Simulation summary

## 2×1-reconstructed silicon (001) surface passivated with hydrogen, reaction GeH3SiH3(g) + H* → GeH3* + SiH4(g) (exchange with a surface group; the molecule's Ge atom gives one of its own H atoms to the leaving group, and takes the surface's) at a surface Si atom, 2.36 nm² cell
HSE06-D3(BJ)//r2SCAN+rVV10 with a CCSD(T) cluster correction results
remark: not checked against measurements
activation barrier (from the adsorbed state): 1.73 eV
transition-state energy (relative to the separated reactants): 1.24 eV
reverse barrier (from the adsorbed products): 1.86 eV
overall barrier (largest rise from any state to a later one, desorption included): 1.73 eV

## uncoated AlN(10-10) substrate, ordered monolayer of the carboxylic acid C5H10O2 (R-COOH → RCOO* + H*, R = butyl, H* on a surface anion), 2.59 molecules per nm², 2 per cell
r2SCAN+rVV10 on rev-vdW-DF2 geometries results
remark: not checked against measurements
reaction energy per molecule (from the uncoated surface and the gas, negative if favourable): -5.11 eV

## clean W(110) surface, C atom (in C4H10AlO; bonded to H, O and 2 C) of the adsorbed product of the step AlMe2(OiPr) → AlMe(OiPr)* + Me*, coverage 0.88 per nm²
r2SCAN ΔSCF on r2SCAN+rVV10 geometries results
remark: not checked against measurements; the product may have lower forms
core-level C 1s binding-energy shift (relative to C bonded to H, O and 2 C in gaseous AlMe2(OiPr), after adding the adsorbate-free surface's work function): -0.68 eV
initial-state part of the C 1s shift (relative to C bonded to H, O and 2 C in gaseous AlMe2(OiPr), after adding the adsorbate-free surface's work function): 1.81 eV
final-state (screening) part of the C 1s shift (relative to C bonded to H, O and 2 C in gaseous AlMe2(OiPr), after adding the adsorbate-free surface's work function): -2.49 eV

## first transition state in the aqueous cleavage of the Si-O bond of Si(OH)2-O in the ring Si(OH)2O(SiH2O)4 (a cluster model of SiO2) by HF with HCl, 3 further explicit waters, etchant at 1 mol/L, its parts already together, associative path; at this point: Si-F forms and H transfer
ωB97M-V/SMD//B3LYP-D4 results
Si-O Wiberg bond order (bond to the leaving group): 0.61
intrinsic atomic orbital charge on the central Si: 1.90 e
intrinsic atomic orbital charge on the leaving O: -1.01 e
Si-F Wiberg bond order (forming bond): 0.24

## niobium monoarsenide in No. 109, free-standing (112) slab, 0.68 nm thick,, 6 atomic layers, unlike faces with the top one Nb-terminated, with 3.2 Cl atoms/nm² adsorbed in an ordered layer on the top face, 300 K, current along [1-10]
PBEsol on rescaled r2SCAN geometries results
remark: not checked against measurements; functionals differ widely on its moments
ballistic conductance per width: 2.72 G₀/nm
ballistic conductance per cross-sectional area: 0.312 ×10¹⁵ S/m²
ratio to the bulk's ballistic conductance per area: 5.08
ratio to the bulk's conductivity (at the same constant relaxation time): 1.76
share of the ballistic conductance in the majority spin channel: 61 %
ratio to the clean film's ballistic conductance (along the same crystal direction): 0.764

## rearranged form of bare monoclinic HfO2(001), then modified (O replaced by S: 11.4 per nm²), recoil ejection of S from the surface, kick along the outward normal to the S atom, which has 6 S-Hf bonds to the surface and lies 1.84 Å below the highest atom, 1.06 nm² cell at 0 K
r2SCAN molecular dynamics results
remark: not checked against measurements
outward kinetic energy left to the S once it has escaped (estimated after a recoil of 10.09 eV): 0.11 eV
outward kinetic energy left to the S once it has escaped (estimated after a recoil of 10.5 eV): 0.67 eV
outward kinetic energy left to the S once it has escaped (estimated after a recoil of 11.96 eV): 2.50 eV

## gaseous CF3COMe, name: 1,1,1-trifluoroacetone
binary-encounter-Bethe (BEB) theory on G0W0 levels//ωB97X-D3(BJ) results
remark: this method missed its lab check
peak total electron-impact ionization cross section: 10.6 Å²

## amorphous gallium-zinc oxide (1:2 Ga:Zn), Zn atom (neighbours O at 1.85, 1.86 and 2.00 Å; nearest metal Zn at 2.87 Å; 4.52 Å from the defect) at an O vacancy holding one H (charge 0; as H on metal; the missing O was bonded to 1 Ga and 2 Zn; nearest metals Zn at 1.7 Å, Ga at 1.9 Å, Zn at 2.3 Å, Zn at 3.2 Å and Zn at 3.4 Å)
LAK on r2SCAN geometries results
remark: not checked against measurements; a learned potential made the glass; it may ionize in a larger cell; the isotropic part lacks core polarization; this form is never the stable one in HSE06
isotropic ⁶⁷Zn hyperfine coupling: 19.1 MHz
principal ⁶⁷Zn hyperfine value (smallest in size): 18.7 MHz
principal ⁶⁷Zn hyperfine value (middle in size): 18.8 MHz
principal ⁶⁷Zn hyperfine value (largest in size): 19.8 MHz

## six-coordinated surface site of ScF3(100), reaction ScI2* + F* + SiI4(g) → ScI3* + SiFI3(g) at a top Sc atom (originally bonded to 6 F), 1.62 nm² cell
rev-vdW-DF2//r2SCAN+rVV10 results
remark: not checked against measurements; a state may be metastable
reaction energy of the ligand's uptake: 0.57 eV

## a single Zn adatom on Nb(110)
transition-state theory on RPBE with r2SCAN+rVV10's prefactor results
remark: the same calculation in r2SCAN+rVV10 missed its lab check on barriers
rate per path of hopping in the easiest direction (25 °C): 2.2e+10 s⁻¹
rate per path of hopping in the easiest direction (100 °C): 5e+10 s⁻¹

## amorphous GeO2, reaction Ge-O + HBr → Ge-Br + H-O of one molecule with one Ge-O bond, at one 1.74 Å bond picked for a low transition state, with the attacked Ge bonded to 4 O, and the leaving O to 2 Ge at an angle of 131° to the bond
rev-vdW-DF2 on r2SCAN+rVV10 geometries results
remark: the same calculation in r2SCAN+rVV10 missed its lab check on reaction energies; a learned potential made the glass; the attacked bond doesn't fully break
reaction energy (from the free gas and the empty glass, negative if favourable): -0.31 eV

## initially bare TiN(100), after 11.2 exchanges per nm² of N for 2 O, one impact of a neutral 25 eV Ar atom, incident along the normal, aimed at a point 0.1 Å from the highest Ti atom, on a line that passes 0.10 Å from Ti at the top and 1.69 Å from O 0.4 Å above the top, slab at 0 K, depths below the host's highest atom, negative above it
r2SCAN molecular dynamics results
remark: one trajectory, not a mean
depth of the projectile (at 46.7 fs): -1.66 Å
depth of the projectile (at 63.4 fs): -2.25 Å
depth of the projectile (at 81.5 fs): -2.91 Å
depth of the projectile (at 98.3 fs): -3.52 Å